PBE0-D3(BJ) gives the gas-phase reaction MnCl3 → MnCl2 + Cl a Mn-Cl distance to the leaving ligand in the reactant of 2.136 Å, a total Wiberg-Mayer bond order to the leaving ligand of 0.73, a relaxed force constant of the bond that breaks of 240 N/m, a Bader charge on the leaving ligand in the reactant of -0.54 e and an electronic dissociation energy to unrelaxed fragments of 254 kJ/mol.